DFT results

According to HSE06 ΔSCF on r²SCAN+rVV10 geometries, a C atom (in C12H34N4Zr; bonded to 2 H, N and C; one of 4 alike) of reacted Zr(NEtMe)4 (turned into C12H34N4Zr (with H2 from the slab, on O)) on SiO2(101) (α-cristobalite, single SiOH: 4.9 nm⁻²) (at a coverage of 0.61/nm²) (remark: not checked against measurements; other products may be lower) has a core-level C 1s binding-energy shift (relative to C bonded to 2 H, N and C in gaseous Zr(NEtMe)4) of 1.00 eV.